Calculated properties

Ge2O3 (space group R-3) by GGA-PBEsol -> electron band mass 1.30 m_e